With PBEsol, we obtain for Pb substituting for Al (next to 8 Al, 2 Mo and 2 Nb) in TaNbMoAl9 in Fmm2 (1 in 27) a D(E) averaged from about 0.4 eV below to about 0.4 eV above EF of 0.370 states/eV per atom. Calculations on a neutral Co antisite on the Hf site in tetragonal hafnium cobalt boride (Hf2Co6B) in P4/mmm (36 atoms per supercell) with r2SCAN (remark: doubtful) yield a D(E) averaged from about 0.4 eV below to about 0.4 eV above EF of 0.534 states/eV per atom, a spin polarization near EF of -72.87 %, a total spin magnetic moment of the cell of 16.92 μB and a highest spin moment of any atom of 2.219 μB. Calculations on C on the P site in tetragonal tantalum cobalt phosphide (Ta4CoP) in I422 (1 out of 4) with r2SCAN+SOC yield a D(E) averaged from about 0.4 eV below to about 0.4 eV above EF of 0.615 states/eV per atom. With rMS-RPBEl, we obtain for Sn on the Cu site in orthorhombic barium copper oxide (Ba2CuO3) in Immm (1 out of 5) a D(E) averaged from about 0.4 eV below to about 0.4 eV above EF of 0.168 states/eV per atom. With BLYP, we obtain for tetragonal AuSeO4 in I-4 (remark: doubtful: the average over energy may be far from the value at the Fermi level itself, and can even change the other way) a D(E) averaged from about 0.4 eV below to about 0.4 eV above EF of 0.465 states/eV per atom. Calculations on Au on the Rh site in orthorhombic intermetallic RhPt5In2 in Pbam (1 out of 4) with HSE06 yield a D(E) averaged from about 0.4 eV below to about 0.4 eV above EF of 0.557 states/eV per atom. Calculations on Hf3RhCoCuAl3 in P-6 with PBEsol yield a D(E) averaged from about 0.4 eV below to about 0.4 eV above EF of 0.426 states/eV per atom. Calculations on a neutral Pd antisite on the Mg site in cubic intermetallic MgPt6Pd in Fm-3m (32 atoms per supercell) with PBEsol yield a D(E) averaged from about 0.4 eV below to about 0.4 eV above EF of 1.121 states/eV per atom.